Calculated properties

Q: What does HISS give for the (10$\bar{1}$0) Al1 Au2 Hf1 surface in #194 (7.6 Å film)?
A: The vacuum work function is 4.37 eV.

Task: estimate the DFT-PBEsol result for the (10$\bar{1}$0) Co1 W1 surface in #194 (4.1 Å film).
Answer: theoretical bandgap energy 0.00 eV

Task: estimate the PBEsol+D3 result for N at the O position (1-fold site) in Ba1 Br1 H5 O3 in #129 (1 in 12).
Answer: theoretical largest energy gap near the Fermi level 3.885 eV and theoretical electronic gap between occupied and empty levels 0.533 eV

Task: estimate the r²SCAN+D3(BJ)-ATM result for the (010) Al1 Cl5 Y4 surface in #12 (3.7 Å film).
Answer: theoretical bandgap energy 0.24 eV